GdTe3 (Cmcm) by r²SCAN+rVV10 => theoretical density 7.40 g/cm^3, energy relative to competing phases -19 meV per atom, cohesive energy 4.04 eV/atom, electronic DOS g(E_F) 0.20 per eV per atom
Ba3Rh(CN)3 (P63/m) by r²SCAN => theoretical density 4.55 g/cm^3, energy relative to competing phases -94 meV per atom, cohesive energy 5.62 eV/atom
P4Se5 (P21) by r²SCAN+rVV10 => theoretical density 3.58 g/cm^3, energy relative to competing phases 47 meV per atom, cohesive energy 3.10 eV/atom
CuSiAsS (R3m) by r²SCAN+rVV10 => theoretical density 4.38 g/cm^3, energy relative to competing phases -22 meV per atom, cohesive energy 4.13 eV/atom
Mn5GeB2 (I4/mcm) by r²SCAN => theoretical density 7.15 g/cm^3, energy relative to competing phases 53 meV per atom, cohesive energy 4.31 eV/atom, electronic DOS g(E_F) 0.57 per eV per atom
Zr2GeAs3 (P-4m2) by r²SCAN => theoretical density 6.97 g/cm^3, energy relative to competing phases 29 meV per atom, cohesive energy 4.87 eV/atom, electronic DOS g(E_F) 0.30 per eV per atom
Pr3Mg2Ga9 (Immm) by r²SCAN => theoretical density 6.37 g/cm^3, energy relative to competing phases 31 meV per atom, electronic DOS g(E_F) 0.30 per eV per atom
Ca3ZnO (Imma) by r²SCAN => theoretical density 3.03 g/cm^3, energy relative to competing phases 54 meV per atom, cohesive energy 3.45 eV/atom, electronic DOS g(E_F) 0.54 per eV per atom
YZr5N4 (C2/m) by r²SCAN => theoretical density 6.59 g/cm^3, energy relative to competing phases 76 meV per atom, cohesive energy 6.71 eV/atom, electronic DOS g(E_F) 0.37 per eV per atom
Cd2MnTe3 (Imm2) by r²SCAN => theoretical density 5.41 g/cm^3, energy relative to competing phases 9 meV per atom, cohesive energy 2.60 eV/atom
LiSnCl3 (R3c) by r²SCAN => theoretical density 3.01 g/cm^3, energy relative to competing phases 7 meV per atom, cohesive energy 3.25 eV/atom
MgCdGe2P4 (I-4) by r²SCAN+rVV10 => theoretical density 3.82 g/cm^3, energy relative to competing phases 4 meV per atom, cohesive energy 3.46 eV/atom
LiScO2 (R-3m) by r²SCAN => theoretical density 3.44 g/cm^3, energy relative to competing phases 44 meV per atom, cohesive energy 6.03 eV/atom
PaSc (P4/mmm) by r²SCAN+rVV10 => theoretical density 9.49 g/cm^3, energy relative to competing phases 174 meV per atom, cohesive energy 5.36 eV/atom, electronic DOS g(E_F) 1.67 per eV per atom
PuNbO4 (C2/c) by r²SCAN => theoretical density 8.45 g/cm^3, energy relative to competing phases -81 meV per atom, cohesive energy 6.77 eV/atom [expt.: density 8.29 g/cm³ (monoclinic)]
BiS2 (C2/m) by r²SCAN+D4 => theoretical density 6.24 g/cm^3, energy relative to competing phases 13 meV per atom
SmMnSbO (P4/nmm) by r²SCAN => theoretical density 6.99 g/cm^3, energy relative to competing phases -63 meV per atom
PaIn (P4/mmm) by r²SCAN => theoretical density 11.54 g/cm^3, energy relative to competing phases 85 meV per atom, cohesive energy 4.43 eV/atom, electronic DOS g(E_F) 1.47 per eV per atom
In5Se8 (P-42m) by r²SCAN => theoretical density 5.00 g/cm^3, energy relative to competing phases 69 meV per atom, cohesive energy 3.07 eV/atom, electronic DOS g(E_F) 0.19 per eV per atom
Ta2AlC MAX phase by r²SCAN => theoretical density 11.69 g/cm^3, energy relative to competing phases 6 meV per atom, cohesive energy 7.34 eV/atom, electronic DOS g(E_F) 0.31 per eV per atom [expt.: density 11.82 g/cm³]
Tl5SbO5 (Cmc21) by r²SCAN => theoretical density 9.07 g/cm^3, energy relative to competing phases -44 meV per atom, cohesive energy 3.51 eV/atom
NaBi2FeO6 (R3) by r²SCAN+U => theoretical density 7.30 g/cm^3, energy relative to competing phases 27 meV per atom
Cu2Al2Te3S (C2) by r²SCAN => theoretical density 4.99 g/cm^3, energy relative to competing phases 35 meV per atom, cohesive energy 3.62 eV/atom
Nb2MnB2 (P4/mbm) by r²SCAN => theoretical density 7.56 g/cm^3, energy relative to competing phases 46 meV per atom, cohesive energy 6.31 eV/atom, electronic DOS g(E_F) 0.59 per eV per atom